α-AlF$_3$(01$\bar{1}$2) with an added AlF$_3$ monomer, reaction Al(NMe3)* + NMe3(g) → Al(NMe3)2* at the added Al atom (originally bonded to 5 F), 1.92 nm² surface cell by rev-vdW-DF2//r2SCAN+rVV10 (remark: not checked against measurements; a state may be metastable) => reaction energy of the ligand's uptake -0.87 eV